Q: What does DFT (PBEsol) give for FeIr3Ga2 [P4/mmm]?
A: The computed bandgap is 0.0 eV.

Q: What does HSE06 hybrid DFT give for SrSiO3 (strontium metasilicate) [Pm-3m]?
A: The computed bandgap is 4.6 eV.

Q: What does MGGAC give for VWMo2Si8 [Cmm2]?
A: The computed bandgap is 0.0 eV.

Q: What does HSEsol give for a (010) slab of InSb3Se6 [P2_1/m] (4.1 Å film)?
A: The computed bandgap is 1.9 eV.

Task: estimate the HSE06 hybrid DFT result for a (110) slab of Zr2AgIn [P4/mmm] (6.6 Å film).
Answer: computed bandgap 0.0 eV

Q: What does HISS+SOC give for the (100) surface of LaRuCoB2 [I-4m2] (7.5 Å film)?
A: The computed bandgap is 0.0 eV.

Task: estimate the HISS result for LaAu2GaSi [P4/nmm].
Answer: computed bandgap 0.0 eV

Task: estimate the TM result for a (11-20) slab of CaYSeS [R3m] (4.0 Å film).
Answer: computed bandgap 0.0 eV

Q: What does HSE06 hybrid DFT give for Cs2AgCuBr6 [I4/mmm] (remark: doubtful)?
A: The computed bandgap is 0.4 eV.

Task: estimate the r²SCAN+rVV10 result for Ba2Pb4HfO8 [I4/mmm].
Answer: computed bandgap 1.2 eV

Task: estimate the HSE06 hybrid DFT result for Sr8BiSb2AsBr4 [Pm].
Answer: computed bandgap 1.4 eV

Task: estimate the r2SCAN meta-GGA result for a (110) slab of HfRu2Ge [Fm-3m] (4.4 Å film).
Answer: computed bandgap 0.0 eV

Task: estimate the HSE06 hybrid DFT result for ZrVMoGa4 [I-4m2].
Answer: computed bandgap 0.0 eV

Q: What does DFT-LDA give for a freestanding sheet of Sb2Te5 [C2/m] (3 layers)?
A: The computed bandgap is 0.4 eV.

Task: estimate the HSE06 hybrid DFT result for the (11-20) surface of Ba4IrCuZn2 [P-6m2] (8.9 Å film).
Answer: computed bandgap 0.0 eV

Q: What does r2SCAN meta-GGA give for the (11-20) surface of MgSc4PdCu2 [R-3m] (11.7 Å film)?
A: The computed bandgap is 0.0 eV.